Mo₃NbTaTi (010) (No. 35), 4.5-Å-thick slab
functional: r2SCAN+rVV10
density of states within about 0.2 eV of the Fermi level: 0.995 states/eV per atom

GaAlScN₃ (010) (No. 15), 9.3-Å-thick slab
functional: r2SCAN meta-GGA
calculated band gap: 1.76 eV

SnGe (P63/mmc), (10-10) surface, 7.1 Å film
functional: r2SCAN meta-GGA
work function: 4.48 eV

Sb₂S₃ (antimony(III) sulfide) (No. 166), 2D sheet, 1 monolayer
functional: r2SCAN+D3(BJ)
mean distance to the nearest neighbour: 2.701 Å
height between the outermost atoms: 6.490 Å
lattice constant a: 3.873 Å

Si2N2O, (010) film, about 8 Å thick, with Sb for the outermost N
functional: DFT (PBEsol)
ionization potential: 4.18 eV

Cs₂ClBr (No. 123), (001) biaxial strain, ε∥ = +1.2%
functional: DFT (PBEsol)
calculated widest gap near the Fermi level: 4.622 eV
calculated gap between filled and empty levels: 4.622 eV

rock salt tin(II) selenide (110) (No. 225), 10.6-Å-thick slab
functional: DFT (PBEsol)
mean distance to the nearest neighbour: 2.858 Å
distance between the film's outermost nuclei: 8.149 Å
shortest distance between two atoms: 2.826 Å

Ni3Pt5GeSi7 (Pm)
functional: DFT (PBE)
density: 10.21 g/cm³
mean distance to the nearest neighbour: 2.381 Å
lattice constant a: 5.482 Å
lattice constant b: 3.553 Å
lattice constant c: 11.86 Å
β of the conventional cell: 90.02 °

SnZrO₄ (No. 14)
functional: r2SCAN+rVV10
volume: 11.4 Å³/atom

Zn₂PdAu (No. 225)
functional: DFT (PBE)
lattice constant a: 6.249 Å
density: 11.82 g/cm³
mean distance to the nearest neighbour: 2.706 Å
shortest distance between two atoms: 2.706 Å

CuSnPF (No. 123)
functional: PET-MAD-S 1.6 (machine-learned potential)
formation energy: -0.72 eV/atom

GaInAsSb (112̄0) (No. 156), 6.6-Å-thick slab
functional: DFT (PBE)
ionization potential: 5.04 eV

beta-germanium(IV) nitride (0001), 4.6-Å-thick slab
functional: DFT (PBEsol)
electron affinity: 5.66 eV

alpha-magnesium dichloride (No. 166), 2D sheet, 3 monolayers
functional: HSE06@PBE
calculated band gap: 7.18 eV
measured: bulk MgCl2 (R-3m): band gap = 9.2 eV

InAl₃Ga₂P₄As₂ (No. 8)
functional: PBE0@PBE
calculated band gap: 2.86 eV

Ge3SiO8 (C2), neutral Ge vacancy (site 2 of 2), 24-atom cell
functional: DFT (PBEsol)
net spin moment of the cell: 4 μB
largest spin moment on one atom: 0.805 μB